Computed values

CaPd₂In₂ [P4/nmm]
functional: DFT (r2SCAN)
absorption cross section per particle volume (C_abs/V) for a small sphere immersed in water, 400 to 700 nm: 37 μm²/μm³
absorption cross section per particle volume (C_abs/V) for a small sphere immersed in water, 700 to 1350 nm: 3.7 μm²/μm³

Ta₄AlGeC₂ [P6̄m2]
functional: DFT (r2SCAN)
absorption cross section per particle volume (C_abs/V) for a small sphere immersed in water, 400 to 700 nm: 14 μm²/μm³
absorption cross section per particle volume (C_abs/V) for a small sphere immersed in water, 700 to 1350 nm: 4.9 μm²/μm³

Ba2NiZn4 [I4/mmm]
functional: DFT (r2SCAN)
absorption cross section per particle volume (C_abs/V) for a small sphere immersed in water, 400 to 700 nm: 18 μm²/μm³
absorption cross section per particle volume (C_abs/V) for a small sphere immersed in water, 700 to 1350 nm: 7.8 μm²/μm³

CaZr₄S₈ [C2/m]
functional: DFT (r2SCAN)
absorption cross section per particle volume (C_abs/V) for a small sphere immersed in water, 400 to 700 nm: 8.0 μm²/μm³
absorption cross section per particle volume (C_abs/V) for a small sphere immersed in water, 700 to 1350 nm: 13 μm²/μm³

BaCuZnSn₂ [I4̄m2]
functional: DFT (r2SCAN)
absorption cross section per particle volume (C_abs/V) for a small sphere immersed in water, 400 to 700 nm: 14 μm²/μm³
absorption cross section per particle volume (C_abs/V) for a small sphere immersed in water, 700 to 1350 nm: 7.6 μm²/μm³

Rh₂PdZn₄ [I4/mmm]
functional: DFT (r2SCAN)
absorption cross section per particle volume (C_abs/V) for a small sphere immersed in water, 400 to 700 nm: 19 μm²/μm³
absorption cross section per particle volume (C_abs/V) for a small sphere immersed in water, 700 to 1350 nm: 4.6 μm²/μm³

Ba₂Ag₁₅Sn₂ [R3̄m]
functional: DFT (r2SCAN)
absorption cross section per particle volume (C_abs/V) for a small sphere immersed in water, 400 to 700 nm: 30 μm²/μm³
absorption cross section per particle volume (C_abs/V) for a small sphere immersed in water, 700 to 1350 nm: 3.3 μm²/μm³

Mg3Ag4Ga [Immm]
functional: DFT (r2SCAN)
absorption cross section per particle volume (C_abs/V) for a small sphere immersed in water, 400 to 700 nm: 13 μm²/μm³
absorption cross section per particle volume (C_abs/V) for a small sphere immersed in water, 700 to 1350 nm: 2.6 μm²/μm³

Ca₂RhCu [Amm2]
functional: DFT (r2SCAN)
absorption cross section per particle volume (C_abs/V) for a small sphere immersed in water, 400 to 700 nm: 22 μm²/μm³
absorption cross section per particle volume (C_abs/V) for a small sphere immersed in water, 700 to 1350 nm: 6.6 μm²/μm³

BaPt5Ga2 [Immm]
functional: DFT (r2SCAN)
absorption cross section per particle volume (C_abs/V) for a small sphere immersed in water, 400 to 700 nm: 13 μm²/μm³
absorption cross section per particle volume (C_abs/V) for a small sphere immersed in water, 700 to 1350 nm: 4.4 μm²/μm³

Ca₃Pt₈Au [R3m]
functional: DFT (r2SCAN)
absorption cross section per particle volume (C_abs/V) for a small sphere immersed in water, 400 to 700 nm: 17 μm²/μm³
absorption cross section per particle volume (C_abs/V) for a small sphere immersed in water, 700 to 1350 nm: 4.6 μm²/μm³

Y₂AgS [Cmcm]
functional: DFT (r2SCAN)
absorption cross section per particle volume (C_abs/V) for a small sphere immersed in water, 400 to 700 nm: 36 μm²/μm³
absorption cross section per particle volume (C_abs/V) for a small sphere immersed in water, 700 to 1350 nm: 6.5 μm²/μm³

Sc2Mg3Cu4 [P-3m1]
functional: DFT (r2SCAN)
absorption cross section per particle volume (C_abs/V) for a small sphere immersed in water, 400 to 700 nm: 26 μm²/μm³
absorption cross section per particle volume (C_abs/V) for a small sphere immersed in water, 700 to 1350 nm: 5.3 μm²/μm³

Pd14GaAl [P4/mmm]
functional: DFT (r2SCAN)
absorption cross section per particle volume (C_abs/V) for a small sphere immersed in water, 400 to 700 nm: 17 μm²/μm³
absorption cross section per particle volume (C_abs/V) for a small sphere immersed in water, 700 to 1350 nm: 3.5 μm²/μm³

Ca₁₂Ag₆Al [Im3̄]
functional: DFT (r2SCAN)
absorption cross section per particle volume (C_abs/V) for a small sphere immersed in water, 400 to 700 nm: 44 μm²/μm³
absorption cross section per particle volume (C_abs/V) for a small sphere immersed in water, 700 to 1350 nm: 6.3 μm²/μm³

YScAu [P6̄2m]
functional: DFT (r2SCAN)
absorption cross section per particle volume (C_abs/V) for a small sphere immersed in water, 400 to 700 nm: 21 μm²/μm³
absorption cross section per particle volume (C_abs/V) for a small sphere immersed in water, 700 to 1350 nm: 5.9 μm²/μm³

Pt5ZnAl2 [Cmmm]
functional: DFT (r2SCAN)
absorption cross section per particle volume (C_abs/V) for a small sphere immersed in water, 400 to 700 nm: 12 μm²/μm³
absorption cross section per particle volume (C_abs/V) for a small sphere immersed in water, 700 to 1350 nm: 3.2 μm²/μm³

SrAu5 [R32]
functional: DFT (r2SCAN)
absorption cross section per particle volume (C_abs/V) for a small sphere immersed in water, 400 to 700 nm: 30 μm²/μm³
absorption cross section per particle volume (C_abs/V) for a small sphere immersed in water, 700 to 1350 nm: 3.8 μm²/μm³

Y3Au4Sn4 [Immm]
functional: DFT (r2SCAN)
absorption cross section per particle volume (C_abs/V) for a small sphere immersed in water, 400 to 700 nm: 12 μm²/μm³
absorption cross section per particle volume (C_abs/V) for a small sphere immersed in water, 700 to 1350 nm: 4.5 μm²/μm³

CrMnZn [Imm2]
functional: DFT (r2SCAN)
absorption cross section per particle volume (C_abs/V) for a small sphere immersed in water, 400 to 700 nm: 9.3 μm²/μm³
absorption cross section per particle volume (C_abs/V) for a small sphere immersed in water, 700 to 1350 nm: 4.3 μm²/μm³

TiMnGa [P63/mmc]
functional: DFT (r2SCAN)
absorption cross section per particle volume (C_abs/V) for a small sphere immersed in water, 400 to 700 nm: 15 μm²/μm³
absorption cross section per particle volume (C_abs/V) for a small sphere immersed in water, 700 to 1350 nm: 5.5 μm²/μm³

CaNiSiN [P4/nmm]
functional: DFT (r2SCAN)
absorption cross section per particle volume (C_abs/V) for a small sphere immersed in water, 400 to 700 nm: 19 μm²/μm³
absorption cross section per particle volume (C_abs/V) for a small sphere immersed in water, 700 to 1350 nm: 9.6 μm²/μm³

Mg₅Ni₆Si [Immm]
functional: DFT (r2SCAN)
absorption cross section per particle volume (C_abs/V) for a small sphere immersed in water, 400 to 700 nm: 23 μm²/μm³
absorption cross section per particle volume (C_abs/V) for a small sphere immersed in water, 700 to 1350 nm: 6.6 μm²/μm³

Fe₆AlSn [P4/mmm]
functional: DFT (r2SCAN)
absorption cross section per particle volume (C_abs/V) for a small sphere immersed in water, 400 to 700 nm: 18 μm²/μm³
absorption cross section per particle volume (C_abs/V) for a small sphere immersed in water, 700 to 1350 nm: 6.4 μm²/μm³

Ti6PdAs2 [P-62m]
functional: DFT (r2SCAN)
absorption cross section per particle volume (C_abs/V) for a small sphere immersed in water, 400 to 700 nm: 14 μm²/μm³
absorption cross section per particle volume (C_abs/V) for a small sphere immersed in water, 700 to 1350 nm: 3.9 μm²/μm³

ScMg3Ir8 [P3m1]
functional: DFT (r2SCAN)
absorption cross section per particle volume (C_abs/V) for a small sphere immersed in water, 400 to 700 nm: 12 μm²/μm³
absorption cross section per particle volume (C_abs/V) for a small sphere immersed in water, 700 to 1350 nm: 3.0 μm²/μm³

Pd₆Al₂B [Fm3̄m]
functional: DFT (r2SCAN)
absorption cross section per particle volume (C_abs/V) for a small sphere immersed in water, 400 to 700 nm: 19 μm²/μm³
absorption cross section per particle volume (C_abs/V) for a small sphere immersed in water, 700 to 1350 nm: 3.1 μm²/μm³

LaAuIn₄ [Cmcm]
functional: DFT (r2SCAN)
absorption cross section per particle volume (C_abs/V) for a small sphere immersed in water, 400 to 700 nm: 13 μm²/μm³
absorption cross section per particle volume (C_abs/V) for a small sphere immersed in water, 700 to 1350 nm: 4.0 μm²/μm³

zinc-blende HgS
functional: r2SCAN+rVV10
absorption cross section per particle volume (C_abs/V) for a small sphere immersed in water, 400 to 700 nm: 8.7 μm²/μm³
absorption cross section per particle volume (C_abs/V) for a small sphere immersed in water, 700 to 1350 nm: 3.2 μm²/μm³

Ag₄As [I4/m]
functional: DFT (r2SCAN)
absorption cross section per particle volume (C_abs/V) for a small sphere immersed in water, 400 to 700 nm: 18 μm²/μm³
absorption cross section per particle volume (C_abs/V) for a small sphere immersed in water, 700 to 1350 nm: 4.7 μm²/μm³

Zr₂AuZn₆ [P3̄m1]
functional: DFT (r2SCAN)
absorption cross section per particle volume (C_abs/V) for a small sphere immersed in water, 400 to 700 nm: 16 μm²/μm³
absorption cross section per particle volume (C_abs/V) for a small sphere immersed in water, 700 to 1350 nm: 5.3 μm²/μm³

TaNbNiPd [P4mm]
functional: DFT (r2SCAN)
absorption cross section per particle volume (C_abs/V) for a small sphere immersed in water, 400 to 700 nm: 9.5 μm²/μm³
absorption cross section per particle volume (C_abs/V) for a small sphere immersed in water, 700 to 1350 nm: 3.9 μm²/μm³